DFT results

Formula  Symmetry  Case  Theory  Remark  Fermi level above EV at which the stable charge state changes between +1 and 0, with -2% biaxial strain in the (001) plane [eV]
4H-SiC  #186  gallium-on-silicon substitution adjacent to an oxygen-on-carbon substitution, in its lowest form at each charge  HSE  its two charges lie on unlike sites or axes; it may have changed its form; not checked against measurements  2.682